Relaxed structures from a DFT study of the etch step (*Ge)3GeH + I(g) → (*Ge)3Ge• + HI(g) (I• taking H) on Ge(111), with one H on each top Ge atom

They can include metastable forms, forms that only their symmetry keeps from distorting, and reference structures, such as a clean host or a free molecule. Many lattices were held, and may come from another functional. Learned potentials proposed many of the starting structures, and made any amorphous part.

A slab (54 Ge, 18 H and 1 I atoms, net moment 1 μB), relaxed in r2SCAN+rVV10 with the first 27 atoms held:
73
Lattice="11.9997 0 0 -5.9999 10.3921 0 0 0 27.5" pbc="T T F"
H 0 0 6
H 4 0 6
H 8 0 6
H -2 3.464 6
H 2 3.464 6
H 6 3.464 6
H -4 6.928 6
H 0 6.928 6
H 4 6.928 6
Ge 0 0 7.541
Ge 4 0 7.541
Ge 8 0 7.541
Ge -2 3.464 7.541
Ge 2 3.464 7.541
Ge 6 3.464 7.541
Ge -4 6.928 7.541
Ge 0 6.928 7.541
Ge 4 6.928 7.541
Ge 0 2.309 8.358
Ge 4 2.309 8.358
Ge 8 2.309 8.358
Ge -2 5.773 8.358
Ge 2 5.773 8.358
Ge 6 5.773 8.358
Ge -4 9.237 8.358
Ge 0 9.237 8.358
Ge 4 9.237 8.358
Ge 0.002 2.316 10.796
Ge 4 2.306 10.793
Ge 8.002 2.317 10.796
Ge -1.999 5.78 10.796
Ge 2 5.779 10.797
Ge 6.003 5.779 10.796
Ge -3.993 9.247 10.794
Ge -0.004 9.248 10.795
Ge 4.002 9.246 10.797
Ge 2 1.159 11.623
Ge 6.004 1.161 11.618
Ge 10.003 1.161 11.617
Ge 0.002 4.624 11.618
Ge 4.003 4.618 11.601
Ge 8.004 4.624 11.619
Ge -1.997 8.087 11.619
Ge 2.002 8.089 11.608
Ge 6.006 8.09 11.604
Ge 4.003 4.601 14.048
Ge 2.001 1.158 14.068
Ge 5.999 1.163 14.06
Ge 10.003 1.159 14.06
Ge 0.003 4.62 14.061
Ge 8.001 4.621 14.062
Ge -2.002 8.086 14.062
Ge 1.98 8.102 14.059
Ge 6.017 8.095 14.052
Ge 4 6.93 14.746
Ge 4.004 0.002 14.85
Ge -1.996 3.467 14.848
Ge 0.001 0.004 14.855
Ge 8.002 0.014 14.853
Ge 2.001 3.467 14.854
Ge 6.006 3.468 14.857
Ge -3.997 6.926 14.854
Ge -0.004 6.926 14.851
H 4.009 0 16.399
H 8.002 0.001 16.401
H -1.992 3.463 16.397
H 2.016 3.473 16.402
H 5.997 3.465 16.403
H -4.002 6.936 16.4
H 0.007 6.931 16.399
H 6.002 10.381 16.403
H 4.09 6.844 16.465
I 4.483 6.469 18.285

A slab (54 Ge, 18 H and 1 I atoms, net moment 1 μB), relaxed in r2SCAN+rVV10 with the first 27 atoms held:
73
Lattice="11.9997 0 0 -5.9999 10.3921 0 0 0 27.5" pbc="T T F"
H 0 0 6
H 4 0 6
H 8 0 6
H -2 3.464 6
H 2 3.464 6
H 6 3.464 6
H -4 6.928 6
H 0 6.928 6
H 4 6.928 6
Ge 0 0 7.541
Ge 4 0 7.541
Ge 8 0 7.541
Ge -2 3.464 7.541
Ge 2 3.464 7.541
Ge 6 3.464 7.541
Ge -4 6.928 7.541
Ge 0 6.928 7.541
Ge 4 6.928 7.541
Ge 0 2.309 8.358
Ge 4 2.309 8.358
Ge 8 2.309 8.358
Ge -2 5.773 8.358
Ge 2 5.773 8.358
Ge 6 5.773 8.358
Ge -4 9.237 8.358
Ge 0 9.237 8.358
Ge 4 9.237 8.358
Ge -0.002 2.308 10.796
Ge 3.999 2.308 10.796
Ge 7.998 2.301 10.794
Ge -2.001 5.77 10.797
Ge 1.998 5.77 10.797
Ge 5.992 5.773 10.796
Ge -4.004 9.241 10.797
Ge 0.004 9.239 10.795
Ge 3.988 9.242 10.794
Ge 2 1.156 11.62
Ge 5.999 1.153 11.62
Ge 10.001 1.155 11.621
Ge 0 4.616 11.619
Ge 3.997 4.615 11.623
Ge 7.995 4.614 11.6
Ge -2.001 8.082 11.603
Ge 1.999 8.078 11.62
Ge 5.994 8.085 11.603
Ge 7.987 4.6 14.048
Ge 1.99 1.154 14.064
Ge 5.991 1.155 14.064
Ge 9.991 1.154 14.065
Ge -0.01 4.616 14.063
Ge 3.991 4.615 14.067
Ge -1.986 8.094 14.055
Ge 1.997 8.081 14.064
Ge 5.973 8.091 14.052
Ge 7.994 6.928 14.751
Ge 3.991 0.004 14.855
Ge 11.991 0 14.856
Ge 1.99 3.462 14.855
Ge 5.99 3.462 14.859
Ge 9.99 3.463 14.851
Ge -0.001 6.923 14.853
Ge 3.993 6.921 14.855
Ge 1.992 10.39 14.852
H 1.992 3.459 16.404
H 6.009 3.463 16.406
H 9.981 3.467 16.398
H -0.006 6.929 16.401
H 4.007 6.93 16.396
H -2.003 10.382 16.403
H 1.996 10.388 16.4
H 5.994 10.376 16.403
H 7.943 6.859 16.485
I 7.722 6.55 18.334

A slab (54 Ge, 18 H and 1 I atoms, net moment 1 μB), relaxed in r2SCAN+rVV10 with the first 27 atoms held:
73
Lattice="11.9997 0 0 -5.9999 10.3921 0 0 0 27.5" pbc="T T F"
H 0 0 6
H 4 0 6
H 8 0 6
H -2 3.464 6
H 2 3.464 6
H 6 3.464 6
H -4 6.928 6
H 0 6.928 6
H 4 6.928 6
Ge 0 0 7.541
Ge 4 0 7.541
Ge 8 0 7.541
Ge -2 3.464 7.541
Ge 2 3.464 7.541
Ge 6 3.464 7.541
Ge -4 6.928 7.541
Ge 0 6.928 7.541
Ge 4 6.928 7.541
Ge 0 2.309 8.358
Ge 4 2.309 8.358
Ge 8 2.309 8.358
Ge -2 5.773 8.358
Ge 2 5.773 8.358
Ge 6 5.773 8.358
Ge -4 9.237 8.358
Ge 0 9.237 8.358
Ge 4 9.237 8.358
Ge 0.001 2.307 10.796
Ge 4.002 2.308 10.796
Ge 8 2.3 10.794
Ge -1.996 5.769 10.797
Ge 2 5.772 10.796
Ge 5.998 5.771 10.796
Ge -3.999 9.239 10.796
Ge 0.006 9.238 10.795
Ge 3.993 9.24 10.794
Ge 2.003 1.154 11.617
Ge 6.001 1.152 11.622
Ge 10.002 1.154 11.62
Ge 0.004 4.615 11.619
Ge 4.001 4.616 11.618
Ge 8.001 4.613 11.603
Ge -1.996 8.081 11.604
Ge 2.001 8.079 11.623
Ge 5.999 8.083 11.604
Ge 2.001 1.15 14.061
Ge 6.002 1.149 14.067
Ge 9.999 1.149 14.063
Ge 0.001 4.612 14.063
Ge 4.002 4.613 14.061
Ge 8.001 4.594 14.052
Ge -1.981 8.087 14.054
Ge 2 8.075 14.067
Ge 5.983 8.087 14.054
Ge 8.002 6.921 14.755
Ge -1.995 3.456 14.855
Ge 2.003 3.458 14.851
Ge 6 3.458 14.854
Ge 0.003 6.917 14.856
Ge 4 6.918 14.852
Ge -5.997 10.39 14.852
Ge -2 10.39 14.854
Ge 2.003 10.384 14.853
H 2.006 3.455 16.399
H 6.014 3.462 16.402
H 9.996 3.46 16.402
H -0.004 6.922 16.404
H 4.014 6.923 16.393
H -1.997 10.376 16.402
H 2.009 10.383 16.402
H 6.004 10.377 16.399
H 8.009 6.884 16.494
I 8.049 6.699 18.369

A slab (54 Ge, 18 H and 1 I atoms, net moment 1 μB), relaxed in r2SCAN+rVV10 with the first 27 atoms held:
73
Lattice="11.9997 0 0 -5.9999 10.3921 0 0 0 27.5" pbc="T T F"
H 0 0 6
H 4 0 6
H 8 0 6
H -2 3.464 6
H 2 3.464 6
H 6 3.464 6
H -4 6.928 6
H 0 6.928 6
H 4 6.928 6
Ge 0 0 7.541
Ge 4 0 7.541
Ge 8 0 7.541
Ge -2 3.464 7.541
Ge 2 3.464 7.541
Ge 6 3.464 7.541
Ge -4 6.928 7.541
Ge 0 6.928 7.541
Ge 4 6.928 7.541
Ge 0 2.309 8.358
Ge 4 2.309 8.358
Ge 8 2.309 8.358
Ge -2 5.773 8.358
Ge 2 5.773 8.358
Ge 6 5.773 8.358
Ge -4 9.237 8.358
Ge 0 9.237 8.358
Ge 4 9.237 8.358
Ge 0.005 2.312 10.793
Ge 3.992 2.313 10.794
Ge 7.998 2.313 10.797
Ge -2 5.772 10.796
Ge 2 5.766 10.795
Ge 6 5.773 10.797
Ge -4 9.237 10.796
Ge -0.002 9.236 10.797
Ge 4.003 9.236 10.797
Ge 2 1.153 11.62
Ge 5.997 1.155 11.604
Ge 10.002 1.156 11.602
Ge 0 4.618 11.621
Ge 4.003 4.619 11.62
Ge 8.001 4.62 11.621
Ge -2 8.081 11.618
Ge 2.001 8.079 11.606
Ge 6.003 8.081 11.62
Ge 1.995 1.156 14.064
Ge 5.978 1.165 14.054
Ge 10.012 1.165 14.05
Ge -0.006 4.618 14.065
Ge 3.996 4.618 14.064
Ge 7.997 4.62 14.065
Ge -2.003 8.084 14.061
Ge 2 8.057 14.058
Ge 5.998 8.085 14.063
Ge 1.998 10.39 14.753
Ge 1.996 3.465 14.853
Ge 5.998 3.467 14.854
Ge 9.995 3.466 14.858
Ge -4.001 6.929 14.852
Ge -0.007 6.926 14.855
Ge 4.006 6.925 14.853
Ge -2.006 10.39 14.854
Ge 5.998 10.391 14.855
H 4.006 0.003 16.402
H 11.991 0.006 16.402
H 1.999 3.462 16.402
H 5.997 3.453 16.401
H 10.001 3.45 16.404
H -3.997 6.929 16.401
H 0.004 6.928 16.403
H 3.998 6.927 16.394
H 8.045 0.064 16.488
I 8.257 0.328 18.344
